Simulation summary

Crystal	Space group	Method	Formation energy [eV per atom]
ZnPbO2	#99	MACE-MPA-0 (machine-learned potential)	-1.19
HfTi2SiO8	#6	GGA-PBEsol	-3.11